First-principles data

V_O near the interface of m-ZrO2 (001) over amorphous SiO2, 1.5 Å from interface 1 on the m-ZrO2 side, 3-fold Zr-coordinated site / DFT-r2SCAN (remark: one site in one model; shallow levels aren't counted; includes a wider rearrangement of the stack) / most stable charge state for EF at the valence band maximum of monoclinic ZrO2 2 e / defect charge state favoured when the Fermi level sits at the conduction-band minimum of m-ZrO2 0.00 e